DFT results

compound; symmetry; case; method; remark; result
amorphous In-Ga-Zn oxide (In:Ga:Zn = 4:1:1); -; O atom (bonded to 3 In and 1 Ga at 1.91 to 2.21 Å), defect-free, quenched sample 1; r²SCAN; "such values missed their lab check; a learned potential made the glass"; "¹⁷O C_Q 1.65 MHz; quadrupolar asymmetry parameter η_Q 0.17"
amorphous Ga-Zn-O with Ga:Zn = 2:1; -; "Ga atom (bonded to 4 O; 3.29 Å from the defect) at an O vacancy holding one H (charge -1; as H on metal; the missing O was bonded to 3 Ga; nearest metals Ga at 1.4 Å, Ga at 1.6 Å, Ga at 2.2 Å, Ga at 3.4 Å and Zn at 3.4 Å)"; LAK on r2SCAN geometries; "such values missed their lab check; a learned potential made the glass; metals trap two of the electrons, and in HSE06 such forms are almost never as stable as charge +1"; gallium-71 quadrupolar coupling C_Q -12.4 MHz
H-covered 4H-SiC(0001); -; "reaction Al(CH3)3(g) + H* → Al(CH3)2* + CH4(g) (exchange with a surface group; the two bonds swap partners) at a surface Si atom, 0.98 nm² cell"; transition-state theory on HSE06-D3(BJ)//r2SCAN+rVV10; not checked against measurements; "log10 of the reaction rate per free site in s⁻¹ from the gas at 1 Torr and 1100 °C -4.3; log10 of the reaction rate per free site in s⁻¹ from the gas at 1 Torr and 1350 °C -3.6; log10 of the reaction rate per free site in s⁻¹ from the gas at 1 Torr and 1600 °C -3.0; lg(k/s⁻¹), adsorbed state → TS, at 1100 °C 5.2; lg(k/s⁻¹), adsorbed state → TS, at 1350 °C 6.0; lg(k/s⁻¹), adsorbed state → TS, at 1600 °C 6.7"
hydroxylated hexagonal La₂O₃(0001) (10.0 OH/nm²); -; "surface O atom (bonded to H and 3 La; 0.2 Å below the adsorbate-free surface's top heavy atom) beside the adsorbed product of the step O-H* + MoO2Cl2 → O-MoO2Cl* + HCl, adsorption density 0.83 nm⁻²"; r2SCAN ΔSCF on r2SCAN+rVV10 geometries; "its lab check passed, but had no case like this; one of several forms of this termination; the surface is metastable, as it has a lower form; the substrate's O line converged slowly; the product may have lower forms; a little less sure, as it converged slowly"; "O 1s CLS relative to the substrate component 2.26 eV; final-state component of the O 1s CLS (referenced to the substrate line) 1.41 eV"
beta-Si3N4; P63/m; interstitial C, charge +3, spin 1/2, about Cs symmetry; PBEsol on HSE06 geometries; -; "total carbon spin population 0.49 electrons; total nitrogen spin population 0.38 electrons; total silicon spin population 0.13 electrons"
anatase polymorph of TiO₂ with 1 O-site vacancy and substitution of 2 Ti by In per 16 formula units; -; most favorable arrangement found, cell and ions relaxed, space group Pm, axes referred to ideal anatase, a ≤ b; PBEsol on r2SCAN+rVV10 geometries; not checked against measurements; "average Born effective charge of Ti along the a axis 6.01 e; mean titanium dynamical effective charge along the b axis 6.30 e; ⟨Z*_cc⟩ of Ti 5.45 e; average Born effective charge of In along the a axis 3.18 e; mean indium dynamical effective charge along the b axis 3.95 e; ⟨Z*_cc⟩ of In 3.80 e"
CoSi₂; Fm3̄m, No. 225; CaF2 prototype, biaxial strain ε_xx = ε_yy > 0 with σ_zz = 0, z normal to (110); RPBE; past the first instability in r2SCAN; "mean in-plane true stress σ_∥ (biaxial ε = 13.2%) 16.6 GPa; mean in-plane true stress σ_∥ (biaxial ε = 13.5%) 16.2 GPa; mean in-plane true stress σ_∥ (biaxial ε = 14%) 15.2 GPa"
bare Ru(0001) versus amorphous Si3N4 with 4.3 NH2 and 4.3 NH per nm²; -; "initial uptake of bis(ethylcyclopentadienyl)ruthenium after the inhibitor acetylacetone (enol) (100 Pa; a full layer wherever it stays), precursor at 10 Pa"; transition-state theory on optB88-vdW//r2SCAN+rVV10 (no better than guessing on published processes); "r2SCAN+rVV10 missed its lab check on sticking probabilities; first steps on ideal surfaces, not a film's selectivity; one patch of a glass that a learned potential made; the slab has a lower form; this approach missed its lab check on selectivity; uptake on Ru(0001) is rough; uptake on Si3N4 is rough"; "log10 of the Ru(0001)/Si₃N₄ uptake rate ratio at 150 °C 66.9; log10 of the Ru(0001)/Si₃N₄ uptake rate ratio at 250 °C 54.1; log10 of the Ru(0001)/Si₃N₄ uptake rate ratio at 350 °C 45.4"
gas-phase dissociative electron attachment e⁻ + ZrCl2(NMe2)2 → ZrCl(NMe2)2 + Cl⁻; -; -; r2SCAN-D4//ωB97X-D3(BJ); not checked against measurements; thermodynamic threshold (T = 0 K) 1.63 eV
NH2NH adsorbed on Mo(110) precovered with 7.1 NH per nm²; -; 1.12 nm² cell; r2SCAN+rVV10//rev-vdW-DF2; "the same calculation in rev-vdW-DF2 missed its lab check on clean surfaces; the layer rearranges into a lower form than its reference; the layer has a lower arrangement that the search missed; the search may have missed a lower arrangement of the layer"; "formation energy with NH₃(g) and H₂(g) as reference states 0.34 eV; weakening of adsorption relative to the clean surface (positive if weaker) 0.69 eV"
polar orthorhombic (Pca21) HfO2 with Ce on 6.25% of the cation sites; -; (001) film at +2% biaxial strain, one quasi-random Hf30Ce2O64 cell, single domain, axis 1 the long one and 3 along the polarization as counted from fluorite; PBEsol; not checked against measurements; "elastic stiffness constant C11 257 GPa; elastic stiffness constant C22 362 GPa; elastic stiffness constant C33 344 GPa; elastic stiffness constant C23 112 GPa; elastic stiffness constant C13 77 GPa; elastic stiffness constant C12 85 GPa"
pristine anatase TiO₂(001); -; "etch step *Ti + *OH + HF(g) → *Ti-F + H2O(g) (HF turning OH into H2O; once the site has reacted with 1 HF), periodic surface cell, 1.28 nm² in area"; r2SCAN+rVV10; "not checked against measurements; a barrierless path may exist; a better way to the gas may need less; a higher saddle may lie on the way; no saddle was found"; activation barrier relative to the initial state 1.78 eV